DFT results

With PBEsol, we obtain for the (010) surface of Hf4ZrN5 (space group Immm) (9.0 Å film) a γ_surf of 1.8 J/m².
Calculations on the (010) surface of WP2 (space group Cmc21) (22.3 Å film) with PBEsol yield a γ_surf of 1.7 J/m².
Calculations on the (001) face of fcc nickel (d_slab = 7.0 Å) with ADP (force field) yield a γ_surf of 2.2 J/m². Experimentally, Ni (Fm-3m) has a mean surface energy of 1.73 J/m².
With PBE, we obtain for the (10-10) face of intermetallic LiMg2 (space group #164) (d_slab = 8.2 Å) (remark: doubtful: it includes the strain energy of another functional's geometry) a γ_surf of 0.7 J/m².
With PBE, we obtain for the (10-10) face of GaAl5N6 (gallium aluminum nitride) (space group #157) (d_slab = 14.1 Å) a γ_surf of 2.2 J/m².
With LDA, we obtain for the (111) face of fluorite-type cobalt disilicide (d_slab = 18.4 Å) (remark: doubtful: it includes the strain energy of another functional's geometry) a γ_surf of 1.8 J/m².
With PBE, we obtain for the (11-20) face of nickeline (nickel arsenide) (space group #194) (d_slab = 5.4 Å) (remark: doubtful: it includes the strain energy of another functional's geometry) a γ_surf of 1.0 J/m².
Calculations on the (010) face of sinoite (disilicon dinitride oxide) (d_slab = 8.3 Å) with LDA (remark: doubtful: it includes the strain energy of another functional's geometry) yield a γ_surf of 2.4 J/m².
With PBE, we obtain for the (111) face of L12 AuCu3 (space group #221) (d_slab = 8.6 Å) (remark: doubtful: it includes the strain energy of another functional's geometry) a γ_surf of 1.3 J/m².
Calculations on the (10-10) face of wurtzite copper(I) chloride (d_slab = 12.9 Å) with PBE (remark: doubtful: it includes the strain energy of another functional's geometry) yield a γ_surf of -0.2 J/m².
Calculations on the (010) surface of MgZnO2 (space group C2/m) (7.5 Å film) with PW91 (remark: doubtful: it includes the strain energy of another functional's geometry) yield a γ_surf of 2.0 J/m².
With EAM (force field), we obtain for the (100) surface of PdNi4 (space group C2/m) (3.6 Å film) a γ_surf of 1.9 J/m².
With PBEsol, we obtain for the (010) surface of HgPb2Sn (space group Cm) (6.8 Å film) a γ_surf of 0.3 J/m².
Calculations on the (110) face of cubic cadmium telluride (d_slab = 11.7 Å) with r2SCAN+D4 yield a γ_surf of 0.3 J/m².
Calculations on the (11-20) surface of Ga2PAs (space group P3m1) (7.8 Å film) with SevenNet-l3i5 (machine-learned potential) yield a γ_surf of 0.6 J/m².
Calculations on the (11-20) face of BeZn3S3Se (space group #156) (d_slab = 9.4 Å) with PBEsol yield a γ_surf of 0.4 J/m².
Calculations on the (11-20) face of CdSiN2 (space group #160) (d_slab = 7.8 Å) with WC (remark: doubtful: it includes the strain energy of another functional's geometry) yield a γ_surf of 0.6 J/m².
Calculations on the (001) face of MoFe2B4 (molybdenum iron boride) (space group #71) (d_slab = 6.3 Å) with PBEsol yield a γ_surf of 2.8 J/m².
With SevenNet-l3i5+D3(BJ) (machine-learned potential), we obtain for the (100) face of ordered In0.5Ga0.5P0.5As0.5 (space group #31) (d_slab = 6.2 Å) a γ_surf of 0.8 J/m².
Calculations on the (001) face of rocksalt lanthanum monoselenide (space group #225) (d_slab = 12.2 Å) with PBE yield a γ_surf of 0.5 J/m².
Calculations on the (100) surface of CaPbB4C4 (space group I422) (8.1 Å film) with MACE-MPA-0 (machine-learned potential) yield a γ_surf of 2.2 J/m².
With PBEsol, we obtain for the (11-20) face of intermetallic PtIr (space group #166) (d_slab = 6.9 Å) a γ_surf of 2.7 J/m².
Calculations on the (110) surface of anatase TiO2 (space group I41/amd) (4.0 Å film) with PBE (remark: doubtful: it includes the strain energy of another functional's geometry) yield a γ_surf of 1.4 J/m². Measurements on TiO2 (anatase, I41/amd) find a mean surface energy of 0.74 J/m² (anhydrous surface).
With PBE, we obtain for the (010) face of Zr3WRu2Si3 (zirconium tungsten ruthenium silicide) (space group #38) (d_slab = 5.9 Å) a γ_surf of 2.5 J/m².